[PBE+D3(BJ)] trigonal Mo₂Se₃Te [P3̄m1, no. 164] (remark: without LO-TO splitting): highest-frequency Γ mode without LO–TO splitting = 344 cm^-1
[MACE-MPA-0 (machine-learned potential)] rhombohedral CrNb₃N₄ [R3̄m, no. 166]: ΔHf = -0.81 eV per atom
[rSCAN] MgZn3S2Se2 [P3m1], +3% uniaxial strain along [1-100]: average volume per atom = 22.1 Å³/atom
[PET-MAD-S 1.6 (machine-learned potential)] monoclinic Ni₄Si₃Ge [Pm, no. 6], uniaxial strain ∥ [100]: +2%: average volume per atom = 12.3 Å³/atom
[SevenNet-0 (machine-learned potential)] trigonal Cu₂Au₂O₅ [P3̄m1, no. 164] (remark: doubtful: it includes the strain energy of another functional's geometry): ΔHf = 0.01 eV per atom
[r2SCAN+D3(BJ)] AgAlOSe [Pmm2], at 1.5 GPa (remark: doubtful): N(E) within ~0.2 eV of EF = 0.275 states/eV per atom
[DFT (PBEsol)] orthorhombic WMo [Cmmm, no. 65], uniaxial strain ∥ [001]: +0.5%: lowest ω_opt(Γ) (< 0 if imaginary) = 141.4 cm^-1
[HSE06@PBE] Na3SbO4 [P-43n], +1% biaxial strain in the (111) plane: theoretical minimum vertical band gap = 4.077 eV
[optB88-vdW] tetragonal NaNb₄O₅F [P4/mmm, no. 123]: N(E) within ~0.4 eV of EF = 0.238 states/eV per atom
[HSE06@PBE] hexagonal KZnP [P6₃/mmc, no. 194], ε_biax = +2% in the (0001) plane: theoretical bandgap = 1.57 eV
[r2SCAN meta-GGA] monoclinic Co₃SnP₄O₁₆ [Pm, no. 6]: magnetization M = 0.12 Bohr magnetons per atom
[DFT-LDA] SbPbO2 [P63/mmc] (remark: doubtful: it includes the strain energy of another functional's geometry): ΔHf = -1.01 eV per atom
[r2SCAN meta-GGA] orthorhombic WSbBi [Pmn2₁, no. 31]: N(E) within ~0.2 eV of EF = 0.489 states/eV per atom
[DFT (PBE)] C3Si2 [R3m] (remark: doubtful: it includes the strain energy of another functional's geometry): ΔHf = 0.20 eV per atom
[vdW-DF-C09] tetragonal BaMnAsBi [I4/mmm, no. 139]: theoretical bandgap = 0.00 eV
[PET-MAD-S 1.6 (machine-learned potential)] orthorhombic Y₂Al₃N₅ [Immm, no. 71]: lowest ω_opt(Γ) (< 0 if imaginary) = -281.0 cm^-1
[DFT (PBE)] orthorhombic Y₂ScTaO₇ [Cmmm, no. 65]: lowest ω_opt(Γ) (< 0 if imaginary) = -207.4 cm^-1
[PET-OMAD-S (machine-learned potential)] tetragonal Cs₂SnGeI₆ [P4/m, no. 83]: K0 = 18 GPa
[r2SCAN meta-GGA] monoclinic Ge₂ZrTiO₈ [P2, no. 3]: lattice constant a = 5.369 angstrom, b-axis length = 5.387 angstrom, length of lattice vector c = 5.521 angstrom, volumetric mass density = 4.903 g/cm^3, average distance from each atom to its closest neighbor = 1.907 angstrom, conventional unit cell angle β = 119.0 degrees
[CHGNet 0.3.0 (machine-learned potential)] rhombohedral Be₃Ti [R3̄m, no. 166], uniaxial strain ∥ [112̄0]: +2.4%: average volume per atom = 10.3 Å³/atom
[DFT (PBEsol)] tetragonal MoTiN₂ [P4/mmm, no. 123]: K0 = 332 GPa
[r2SCAN meta-GGA] monoclinic calcium zirconate [Cm, no. 8]: average electron effective mass = 1.21 m0
[MACE-MPA-0 (machine-learned potential)] TaWN2 [Cm]: average volume per atom = 12.0 Å³/atom
[DFT (PBE)] monoclinic sodium hydrogen selenate [P2₁/c, no. 14], uniaxial strain ∥ [001]: +2.4%: E_strained − E_unstrained = 0.509 meV per atom, stress along the uniaxial loading direction (positive for tension) = 0.554 GPa
[DFT-LDA] delafossite CuInO2 [R-3m]: theoretical bandgap = 0.23 eV
[DFT-LDA] BiFeO3 [R3m]: magnetization M = 0.69 Bohr magnetons per atom; vs measured: BiFeO3 (perovskite): saturation moment per atom = 0.01 μB (in a saturating field, 5 K, weak ferromagnetism of canted antiferromagnet, epitaxial film, SQUID magnetometry)
[DFT (PBE)] tetragonal RuAl₂ [I4/mmm, no. 139] (remark: without LO-TO splitting): highest-frequency Γ mode without LO–TO splitting = 440 cm^-1
[DFT (PBEsol)] YSc2Al2N5 [R-3m]: average volume per atom = 10.6 Å³/atom
[rev-vdW-DF2] tetragonal CoSbO₃ [P4mm, no. 99], ε_biax = -0.8% in the (001) plane: lattice constant a = 3.616 angstrom, length of lattice vector c = 4.760 angstrom, volumetric mass density = 6.103 g/cm^3, average distance from each atom to its closest neighbor = 1.931 angstrom, d_min(O–first shell) = 1.762 angstrom, maximum distance from O to its first-shell neighbors = 2.198 angstrom
[PBE+U] cubic Ni₃As₄O₆F₆ [I4̄3m, no. 217]: magnetization M = 0.10 Bohr magnetons per atom
[DFT (PBEsol)] Y5Pb3 [P63/mcm], +3% biaxial strain in the (10-10) plane, other dimensions held: N(E) within ~0.4 eV of EF = 0.705 states/eV per atom, E_strained − E_unstrained = 21.28 meV per atom, average in-plane stress (tensile positive) = 3.894 GPa
[PET-OMat-S (machine-learned potential)] PtAsF, sheet, +1.5% uniaxial strain in its plane, at right angles to a shortest lattice vector: E_strained − E_unstrained = 0.819 meV per atom, σ2D (uniaxial, tensile positive) = 0.521 N/m